diamond cubic silicon, substitutional cobalt, spin state with total moment 2 μB for defect charge -1 and 3 μB for defect charge -2 by HISS (remark: from an extrapolated curve; such barriers missed their lab check, and real ones can be far lower) => classical thermal barrier for hole capture from the 1D configuration-coordinate model, starting charge state -2 2.08 eV